Computed values

Compound & Case & Method & Remark & Result \\
\hline
amorphous InZnO_x (In/Zn = 2/1) & O atom (bonded to 3 In and 1 Zn; 3.99 Å from the defect) at interstitial H (charge -1; as H on metal; nearest metals In at 1.8 Å, In at 1.9 Å, Zn at 2.9 Å, In at 3.0 Å and Zn at 3.4 Å) & LAK on r²SCAN geometries & such values missed their lab check; a learned potential made the glass; usually not the lowest form at this charge; the sign means little, as η is near 1 & quadrupole coupling C_Q of ¹⁷O -2.52 MHz \\
H/Si(001)-(2×1) & reaction GaCl3(g) + H* → GaCl2* + HCl(g) (exchange with a surface group; the two bonds swap partners) at a surface Si atom, 2.36 nm² cell & transition-state theory on ωB97M-V//r²SCAN+rVV10 with a CCSD(T) cluster correction & not checked against measurements & log10 of the rate of crossing the barrier in s⁻¹ (from the gas at 1 Torr, per free site, 400 °C) -4.0; log10 of the rate of crossing the barrier in s⁻¹ (from the gas at 1 Torr, per free site, 600 °C) -2.5; log10 of the rate of crossing the barrier in s⁻¹ (from the gas at 1 Torr, per free site, 800 °C) -1.5; log10 of the rate of crossing the barrier in s⁻¹ (from the gas at 1 Torr, per free site, 1000 °C) -0.8; log10 of the rate constant of crossing the barrier in s⁻¹ (from the adsorbed state, 400 °C) 2.5; log10 of the rate constant of crossing the barrier in s⁻¹ (from the adsorbed state, 600 °C) 4.9 \\
3-hexyne adsorbed on amorphous HfO2 with 6.7 OH per nm² & coverage 0.84 per nm², intact & r²SCAN+rVV10 & one small patch, and a learned potential made the glass & net Bader charge on the adsorbate 0.00 e; vacuum level shift on adsorption -0.16 eV \\
amorphous Si$_2$N$_2$O functionalized with NH$_2$ at 1.7/nm², OH at 3.4/nm² and NH at 3.4/nm² & reaction O-H* + MoF6 → O-MoF5* + HF, 1.18 nm² cell & HSE06-D3(BJ)//r²SCAN+rVV10 & not checked against measurements; its edge-sharing tetrahedra may be unusually reactive; one patch of a glass that a learned potential made; the slab has a lower form & reaction energy (from the separated reactants to the adsorbed products) -1.30 eV; reaction energy (from the separated reactants to the separated products) -0.79 eV; desorption energy of the gaseous product 0.51 eV \\